Simulation summary

[mBEEF] AgInP2Se6 (P-31c), sheet, 2 layers: average electron effective mass = 0.24 m_0
[rev-vdW-DF2] WMoO₄ (P6̄m2, no. 187), neutral oxygen vacancy (next to 3 Mo), in-plane strain: +2% biaxial, plane: (0001), cell size: 24 atoms, μ_i = μ_i(pure element): defect formation energy = 4.68 eV
[HISS+SOC] Ca₃InN₃ (P6₃/m, no. 176), (0001)-oriented surface, 5.0-Å-thick slab: EA = 2.35 eV
[WC] rosiaite-type manganese antimonate, neutral manganese interstitial, 27 atoms/cell: total spin magnetic moment of the cell = 20 Bohr magnetons, maximum spin magnetic moment on a single atom = 4.516 Bohr magnetons
[r2SCAN+D3(BJ)] Pd8Zn2P (P4/mmm), Hg substituting for Zn, 1 in 8: substitution energy = 0.70 eV
[PET-OMAD-S (machine-learned potential)] InGaNAs (Pmc21): K_0 = 93 GPa
[GGA-PBEsol] Sc₂InSe (P6₃/mmc, no. 194): electronic DOS in a window of about ±0.4 eV centered on the Fermi energy = 0.587 states/eV per atom
[PET-MAD-S 1.6+D3(BJ) (machine-learned potential)] Be2Zn3SSe4 (Cm): average volume per atom = 19.3 Å^3/atom
[GGA-PBEsol] SrBiO₃ (R3̄, no. 148), (112̄0)-oriented surface, 12.2-Å-thick slab: EA = 4.13 eV
[GGA-PBEsol] Lu₃ScC₂F₄ (Cm, no. 8): E_f = -2.43 eV atom⁻¹
[HSE06] SrYAgSe₃ (P2₁/m, no. 11), (001)-oriented surface, 8.9-Å-thick slab: EA = 3.29 eV
[HSE06] Na₆CdGe₂ (C2/m, no. 12), (010)-oriented surface, 10.4-Å-thick slab: electronic DOS in a window of about ±0.2 eV centered on the Fermi energy = 0.196 states/eV per atom
[HSE06] BaCuSi2P3 (P21/m), Pb substituting for Si, 1 in 8: substitution energy = 1.75 eV
[r²SCAN] TiSnSSe₃, neutral sulfur vacancy (3-fold site) in a sheet, relative to the pure elements, supercell of 36 atoms: defect formation energy = 0.94 eV
[r²SCAN] PdCu6 (R-3m), Ag substituting for Cu (site 3 of 3), 1 in 24: substitution energy = 0.28 eV
[HSE06] TlSe-type InGaSe₂, neutral helium interstitial, relative to the pure elements, supercell of 32 atoms (remark: doubtful: it includes the strain energy of another functional's geometry): defect formation energy = 0.81 eV